First-principles data

compound, symmetry, system, theory, remark, result
"1.5 µm of Al3InAsP3, doped to 1e15 cm⁻³", -, -, VASP (mBJ), an upper limit, log₁₀ of the tunnelling current density Jt at the breakdown voltage -20 A/cm²
SrAlSi, P-6m2, -, r2SCAN+rVV10, -, formation enthalpy -0.5 eV per atom
TiC/AlN (14 ML)/GaN at −1% strain, -, -, our DFT code (PBE), planes in order from the GaN, sheet carrier density 14.2 10¹²/cm²; average potential barrier height 2.13 eV; minimum intralayer buckling δ_min of the nitride planes 0.59 angstrom; depth of the confined electron gas 13.1 angstrom; subband energy separation 0.328 eV
Cs2Al2Si3O10, Fdd2, "neutral Al vacancy, Al-rich conditions", r2SCAN, -, defect formation enthalpy ΔHf 13.3 eV